Computed values

Compound; Space group; System; Functional; Remark; Electron affinity χ [eV]; experimental value
monoclinic Li4O5Se(001); C2/c, no. 15; 3.9 Å film; r²SCAN; -; 2.15; -
Y2ScN3; P-3m1; (11-20) surface, 5.0 Å film; HSE06; -; 2.40; -
alpha-OSn; P4/nmm, no. 129; sheet, 3 layers; r²SCAN; -; 3.75; OSn (P4/nmm): electron affinity = 3.8 eV (printed film about 4 nm thick, UPS)
monoclinic NiO4W(010); P21/c, no. 14; 9.3 Å film; BEEF-vdW; -; 6.36; -
Ba2SnBi2; Cmc21; (100) surface, 9.4 Å film; LDA; -; 2.80; -
rhombohedral BrClZr; R3m, no. 160; sheet, 3 layers; r²SCAN; doubtful; 3.72; -
monoclinic Ga4P3Sb(010); Cm, no. 8; 5.9 Å film; AM05; -; 4.71; -
GeI6Mn2; -; neutral Mn-on-Ge antisite defect in a sheet, 36-atom cell; GGA-PBEsol; not the ground state; 4.19; -
rhombohedral AsCuGeS(11-20); R3m, no. 160; 7.6 Å film; r²SCAN; -; 4.69; -
tetragonal F4K2Ni(001); I4/mmm, no. 139; 6.5 Å film; HSE06; not the ground state; 0.63; -
Pb2SSe; Pmn21; (100) surface, 8.6 Å film; WC; -; 3.44; -
Ga5P2Sb3; Imm2; (100) surface, 8.3 Å film; r²SCAN+D3(BJ)-ATM; -; 3.97; -
monoclinic As4Ga2In3Sb(010); Cm, no. 8; 4.2 Å film; GGA-PBEsol; -; 3.66; -
rhombohedral ScSe3Si; R-3, no. 148; sheet, 1 layer; r²SCAN; -; 4.86; -
tetragonal BaSrTe2(110); P4/mmm, no. 123; 6.8 Å film; GGA-PBEsol; -; 2.67; -
Ga3TeSeS; Cm; sheet, 1 layer; LDA; doubtful; 3.86; -